First-principles data

## gaseous AlBrF2
ωB97X-D3(BJ) results
dipole moment μ: 0.61 D

## NH-terminated TiN(111) (1 ML of NH on the sites of the next N layer), surface N atom (bonded to 3 Ti, and to Si of the adsorbate; 0.1 Å above the adsorbate-free surface's top heavy atom) beside the adsorbed product of the step N-H* + SiH(NMe2)3 → N-SiH(NMe2)2* + HNMe2, coverage 1.08 per nm²
r²SCAN on r²SCAN+rVV10 geometries results
remark: an idealized termination; the product may have lower forms
ground-state q_Bader(N): -1.88 e
Q_Bader of N (final state, incl. core-hole charge): -1.54 e